DFT results

* Mg4IrPtSi2 (No. 187): r2SCAN+SOC density of electronic states g(E) within roughly 0.2 eV on either side of the Fermi level 0.152 states/eV per atom
* Au2ZnGeTe4 (I-42m): PBEsol+D3(BJ) density of electronic states g(E) within roughly 0.2 eV on either side of the Fermi level 0.211 states/eV per atom